Computed values

With r²SCAN+rVV10 with HSE06 band edges, we obtain for P-3m1 MgO2H2(0001) on R-3m Ca2Pt3O8(0001) a band offset VBM(MgO2H2) − VBM(Ca2Pt3O8) of -1.93 eV and a band offset CBM(MgO2H2) − CBM(Ca2Pt3O8) of 1.65 eV.

With r²SCAN+rVV10, we obtain for zincblende CoN a DFT (r2SCAN+rVV10) work of adhesion to the zinc (0001) surface of 1.76 J/m2 and a r2SCAN+rVV10 wetting ratio with Zn(0001) of 1.48.

Calculations on Fm-3m TiN(100) on R-3m KBiS2(10-14) with r²SCAN+rVV10 (remark: this method failed a lab check: work of separation) yield a work of interfacial separation of 0.888 J/m2.

Calculations on the cubic Co2MnGa(100)/hexagonal NbN(10-10) interface with r²SCAN+rVV10 yield a work of interfacial separation of 2.96 J/m2, a shortest film–substrate distance of 1.94 Å and a contact potential difference of -1.74 eV.

With r²SCAN+rVV10 with HSE06 band edges, we obtain for Pm-3m Na3OCl(100) on Pnna GeAsSe(001) a band offset VBM(Na3OCl) − VBM(GeAsSe) of -0.238 eV and a band offset CBM(Na3OCl) − CBM(GeAsSe) of 1.15 eV.

With r²SCAN+rVV10, we obtain for the tetragonal NbPd3(001)/cubic NaCl(100) interface a shortest film–substrate distance of 2.66 Å and an interface dipole (ID) of 2.54 eV.

Calculations on the antifluorite Na2O(111)/trigonal Cs2PtC2(10-10) interface with r²SCAN+rVV10 yield a work of interfacial separation of 0.253 J/m2, a shortest film–substrate distance of 2.67 Å and an interface dipole (ID) of 0.947 eV.

With r²SCAN+rVV10, we obtain for Pm-3m BaSnO3(100) on P42/m PdS(001) a work of interfacial separation of 1.19 J/m2, a shortest film–substrate distance of 2.09 Å and an interface dipole (ID) of -0.675 eV.

Calculations on zircon-type CaCrO4(110) contacted by D8m W5Si3(100) with r²SCAN+rVV10 with HSE06 band edges (remark: this method failed a lab check: a barrier's change between two metals on one substrate) yield a Schottky barrier Φn of 0.280 eV and a Schottky barrier Φp of 3.28 eV.

With r²SCAN+rVV10, we obtain for the hexagonal WS2(0001)/orthorhombic Ca2SnO4(010) interface a work of interfacial separation of 0.533 J/m2, a shortest film–substrate distance of 3.13 Å and an interface dipole (ID) of 0.567 eV.

With r²SCAN+rVV10, we obtain for the B2 TmTl(110)/orthorhombic CaTiO3(100) interface a shortest film–substrate distance of 2.19 Å and an interface dipole (ID) of 0.00410 eV.

With r²SCAN+rVV10, we obtain for the antifluorite Rh2P(110)/cubic NaCl(110) interface, coincidence cell 3 a shortest film–substrate distance of 2.62 Å and an interface dipole (ID) of 1.53 eV.